DFT results

| crystal | symmetry | theory | remark | result |
|---|---|---|---|---|
| CsZn2GaSe4 | I222 | TM | - | E_f -0.6 eV/atom |
| PdSe₂F | C222₁, no. 20 | LDA | without LO-TO splitting | top zone-centre optical mode 341 cm⁻¹ |